## InGaZnO4 (amorphous, low density, 5.24 g/cm³), O atom (bonded to 2 In, 1 Ga and 1 Zn; to 1 In, 1 Ga and 2 Zn without the defect; 2.50 Å from the defect) at an O vacancy holding one H (charge +1; as H on metal; the missing O was bonded to 2 In and 1 Zn; nearest metals In at 2.0 Å, In at 2.1 Å, Zn at 2.2 Å, Zn at 3.1 Å and Ga at 3.2 Å)
r²SCAN results
remark: such values missed their lab check; a learned potential made the glass
nuclear quadrupole coupling constant C_Q of ¹⁷O: -3.61 MHz
electric field gradient asymmetry parameter: 0.75